Calculations on an O atom (bonded to 3 Ga; 3.59 Å from the defect) at interstitial H (charge +1; as a hydroxyl; nearest metals Zn at 2.2 Å, In at 2.6 Å, Ga at 2.7 Å, In at 2.8 Å and Ga at 2.9 Å) in amorphous InGaZnO4 with HSE06 on r2SCAN geometries (remark: such values missed their lab check; a learned potential made the glass) yield a ¹⁷O quadrupole coupling constant (C_Q) of 6.10 MHz.